Computed values

Within r²SCAN+rVV10, the reaction SiH2CH3* + H* → SiH2* + CH4(g) (elimination from an adsorbed fragment; the group's CH3 leaves with the other site's H) at two neighbouring atoms of a step's edge (Si-SiH2CH3 and Si-H) on otherwise H-terminated Si(001)-(2×1) with nonrebonded SB steps (4.73 nm² cell) is found to have a C-H distance at the transition state (a bond that the reaction forms) of 1.26 Å, a Si-C distance at the transition state (a bond that the reaction breaks) of 2.11 Å, a Si-H distance at the transition state (a bond that the reaction breaks) of 2.15 Å and a lower bound on the transition state's imaginary frequency of 625 cm-1.
Within r²SCAN+rVV10, MoOCl4 adsorbed on a full inhibitor layer of trimethoxy(propyl)silane (bound by Si(nPr)(OMe)3 → SiC5H13O2* + CH2O* + ½ H2; 2.0 per nm²), less one molecule per cell, on clean Mo(110) surface (1.54 nm² cell) is found to have a shortest distance from the molecule's O to the surface's Mo of 2.00 Å, a shortest distance from the molecule's Mo to the surface's Mo of 2.56 Å, a height of the precursor's Mo above the undisturbed layer's top heavy atom of -3.2 Å and a net Bader charge of the adsorbed molecule of -2.41 e.
P replacing Si at the Σ3 (112)[11̄0] symmetrical tilt grain boundary in C1 CoSi₂ (one solute atom per 1.04 nm²) was studied in r2SCAN (remark: not checked against measurements; the fracture surfaces are metastable), where its Rice-Wang change in the work of separation per solute atom (negative if embrittling) (solute at its most stable site on either fracture surface) equals -0.73 eV, its change in the work of separation per area (solute at its most stable site on either fracture surface) equals -0.11 J/m² and its free-surface segregation energy from a substitutional site in bulk CoSi2 (negative if bound) (solute at its most stable site on either fracture surface) equals -0.76 eV.
A defect pair of a Mg atom occupying a Si lattice site and the H interstitial in alpha-quartz SiO₂ (P3₂21, No. 154) (charge -1) was studied in r2SCAN, where its Bader charge of O (one atom 3.2 Å from the defect's centre) equals -1.62 e, its Bader charge of O (one atom 3.4 Å from the defect's centre) equals -1.62 e, its Bader charge of Si (one atom 3.5 Å from the defect's centre) equals 3.21 e, its Bader charge of O (mean over 2 atoms 3.5 Å from the defect's centre) equals -1.62 e, its Bader charge of Si (one atom 3.6 Å from the defect's centre) equals 3.21 e and its Bader charge of O (one atom 3.7 Å from the defect's centre) equals -1.62 e.
Within LAK on r²SCAN geometries, an O atom (bonded to 2 Ga and 1 Zn at 1.87 to 1.95 Å) in amorphous In-Ga-Zn oxide (In:Ga:Zn = 2:2:1) (defect-free, quenched sample 7) (remark: such values missed their lab check; a learned potential made the glass) is found to have a quadrupole coupling C_Q of ¹⁷O of 3.42 MHz.
the reaction AlBrI3* → AlBrI2* + I* on Al-terminated Al3Ti(110) was studied in rev-vdW-DF2 (remark: this method puts whole depositions too far uphill), where its reaction energy (each species adsorbed separately) equals -1.01 eV.
The reaction Zr(hfac)4* → Zr vacancy + Zr(hfac)4(g) at a top Zr atom (originally bonded to 6 F) on (100) face of β-ZrF₄ (1.54 nm² cell) was studied in HSE06-D3(BJ)//r²SCAN+rVV10 (remark: not checked against measurements; a state may be metastable; crowded by its periodic images), where its desorption energy of the etch product equals 1.33 eV.
Ir on Cu's site in amorphous Cu50Zr50 (mean over sites) was studied in r2SCAN (remark: not checked against measurements; a learned potential made the glass), where its substitution energy (against bulk Ir and bulk Cu) equals -1.63 eV.
Within a collision-limit estimate on PBE0-D3(BJ) with Lindemann falloff, the gas-phase reaction CH3CH2CH2N(CH3)CH3 → CH3N(CH2)CH3 + C2H5 (remark: not checked against measurements) is found to have a log10 of an upper bound on the rate constant in s⁻¹ (300 °C, in 100 Pa of N2) of -8.3.
Within TASK on r²SCAN geometries, bulk GaN (P63mc) in which beryllium occupies 6.25% of the gallium positions (impurity density 2.7×10²¹ cm⁻³) (periodic array of neutral dopants, at the undoped r2SCAN lattice, no spin-orbit coupling) (remark: the same calculation in HSE06 missed its lab check) is found to have an optical effective mass along c (undoped host with as many holes in rigid bands) of 1.37 m_e and an optical effective mass perpendicular to c (undoped host with as many holes in rigid bands) of 1.39 m_e.
Hf single atom on freestanding graphene with a V6 hole (one C6 ring removed) edged by 6 substitutional O atoms (where it lands) was studied in r²SCAN+rVV10 (remark: the spin state depends on the k-mesh), where its Hirshfeld moment of Hf equals 2.58 μB and its net spin moment equals 2.13 μB.
Within ωB97M-V/SMD//B3LYP-D4, Ti–O bond cleavage in Ti(OH)₃-OTi(OH)₃ (a cluster model of TiO₂) by HF₂⁻ in aqueous solution (3 further explicit waters, etchant at 1 mol/L, a path on which the metal first binds the new group) (remark: this method missed its lab check; the metal has fewer neighbors than in many solids, so may react far more easily than its film; the metal may hold too few waters; ωB97M-V's barriers on metals are below measured ones; forms with a further bridge, which can be much lower, were left out) is found to have a gas-phase electronic part of the Gibbs energy barrier at 25 °C of 72.1 kJ/mol, a continuum solvation part of the Gibbs energy barrier at 25 °C of -23.1 kJ/mol, a zero-point part of the Gibbs energy barrier at 25 °C of -4.8 kJ/mol, a thermal enthalpy part of the Gibbs energy barrier at 25 °C of -5.3 kJ/mol and an entropic (-TΔS) part of the Gibbs energy barrier at 25 °C of 11.1 kJ/mol.
Within rev-vdW-DF2//r²SCAN+rVV10, the removal of one surface atom as SiCl(g) on Si0.5Ge0.5(100)-(2×1), with one H on each dimer atom, after replacing 3.3 H per nm² by Cl (1.23 nm² cell) (remark: not checked against measurements; an upper bound; one random arrangement of the alloy) is found to have a removal energy (at the easiest site found, with any ligands taken from the surface) of 5.14 eV.
Within r²SCAN+rVV10, a cubic GaN (110) slab model (rock salt, Fm-3m, 10 cation layers, no substrate) (bare) (remark: not checked against measurements; it may have no barrier to the lower form; only metastable; the k-mesh can miss a band edge) is found to have an ionisation energy (mean of both faces) of 4.95 eV, an electron affinity (mean of both faces) of 4.57 eV and a calculated band gap (counting any surface states) of 0.37 eV.
Within HSE06, near-interfacial V_O in an amorphous ZrO₂/Al₂O₃ bilayer, both layers amorphous (5.6 Å into the amorphous ZrO2 from interface 2, at a site bonded to 3 Zr) (remark: one site in one model; this method missed its lab check) is found to have an isotropic Zr-91 hyperfine coupling of the atom with the most spin (charge state +1) of -80.2 MHz.
the gas-phase ion-pair formation e⁻ + TaCl5(AsH3) → TaCl5⁻ + AsH3⁺ + e⁻ was studied in B2GP-PLYP-D3(BJ)//ωB97X-D3(BJ) (remark: not checked against measurements), where its thermochemical threshold energy at 0 K equals 7.85 eV.
An In atom (bonded to 6 O at 2.15 to 2.28 Å) in amorphous ternary oxide containing indium and zinc in a mole ratio of 2 to 1 (defect-free, quenched sample 2) was studied in r2SCAN (remark: such values missed their lab check, which had only other elements; a learned potential made the glass), where its quadrupole coupling C_Q of ¹¹⁵In equals 93 MHz and its field-gradient asymmetry η equals 0.71.
Pd vacancy in PdAl (P213) was studied in r²SCAN + dilute-defect thermodynamics with r²SCAN vibrations (remark: this method missed its lab check on diffusion in compounds), where its log10 of the equilibrium concentration per lattice site at 400 °C (stoichiometric crystal) equals -11.7, its log10 of the equilibrium concentration per lattice site at 400 °C (0.2 at.% excess Al) equals -7.6 and its log10 of the equilibrium concentration per lattice site at 400 °C (0.2 at.% excess Pd) equals -15.8.
Within r²SCAN+rVV10//rev-vdW-DF2, the reaction Ni(CH2CHCH2)(Cp)* → Ni(cyclo[CCHCHCHCH])(CH2CHCH2)* + H* on Al/Ni-terminated NiAl(110) precovered with 3.2 I per nm² (0.94 nm² cell) (remark: the same calculation in rev-vdW-DF2 missed its lab check on clean surfaces' barriers; the layer rearranges into a higher form than its reference, and a lower one may exist) is found to have a reverse activation barrier from the separately adsorbed products of 1.53 eV.
Within G0W0@PBEsol on r²SCAN+rVV10 geometries, perovskite-structured KNbO₃ ((001) film at +2% biaxial strain, space group Amm2) (remark: not checked against measurements) is found to have a calculated band gap of 3.91 eV.
an additional O atom in a-W₂C (in one cell, at the highest saddle of the easiest endless path, with nearby atoms W 1.97, W 2.02, C 2.15, W 2.19, W 2.37 Å away) was studied in r2SCAN (remark: a learned potential made the glass), where its imaginary vibrational frequency of O in the fixed host (lowest of three modes) equals 95 cm⁻¹, its vibrational frequency of O in the fixed host (middle of three modes) equals 533 cm⁻¹ and its vibrational frequency of O in the fixed host (highest of three modes) equals 552 cm⁻¹.
magnesium-doped ZrO₂ in the polar Pca2_1 phase, Mg on 3.12% of cation sites with compensating V_O on 1.56% of O sites ((001) film at 0% biaxial strain, one quasi-random Zr31MgO63 cell, uniform polarization reversal with oxygen crossing the cation planes, through Pbcm) was studied in HSE06 on r²SCAN+rVV10 geometries, where its calculated band gap (at the transition state) equals 4.89 eV.
Within scalar-relativistic CCSD(T), a free pair of neutral neon and lutetium atoms (lowest electronic state found, relative to the separate atoms) (remark: not checked against measurements) is found to have an interaction energy (0.6 Å apart) of 562.3 eV, an interaction energy (0.7 Å apart) of 317.0 eV, an interaction energy (0.8 Å apart) of 187.1 eV, an interaction energy (1 Å apart) of 75.14 eV, an interaction energy (1.1 Å apart) of 49.46 eV and an interaction energy (1.2 Å apart) of 32.61 eV.
Within r2SCAN, an O atom (bonded to 3 In and 1 Ga; 3.48 Å from the defect) at an O vacancy (charge +2; the missing O was bonded to 3 In; nearest metals In at 2.3 Å, In at 2.4 Å, In at 2.7 Å, Ga at 3.0 Å and Zn at 3.1 Å) in amorphous indium gallium zinc oxide with an atomic ratio of In:Ga:Zn = 4:2:3 (remark: not checked against measurements; a learned potential made the glass; includes a lasting rearrangement of the glass; without the cell's charged background, about 0.2 eV higher per unit of positive charge; with the core hole its sign may differ) is found to have an initial-state O 1s binding-energy shift (relative to its element's mean in the defect-free film) of 0.41 eV and an initial-state O 1s binding-energy shift (relative to the same atom without the defect) of 0.05 eV.